Within ωB97M-V//ωB97X-D3(BJ), gaseous MnI(CO)3 (name: tricarbonyliodomanganese) (remark: a ground state's spin is unsure) is found to have a Mn(3d) character of the hole left by vertical ionisation of 78 %, an O(2p) character of the hole left by vertical ionisation of 10 %, a C(2p) character of the hole left by vertical ionisation of 7 %, an I(5p) character of the hole left by vertical ionisation of 4 % and a r_rms of the orbital vacated on vertical ionisation of 1.4 Å. gaseous Mn(CO)3 (name: tricarbonylmanganese) was studied in ωB97M-V//ωB97X-D3(BJ), where its Mn(3d) character of the hole left by vertical ionisation equals 73 %, its C(2p) character of the hole left by vertical ionisation equals 14 %, its O(2p) character of the hole left by vertical ionisation equals 12 % and its r_rms of the orbital vacated on vertical ionisation equals 1.5 Å.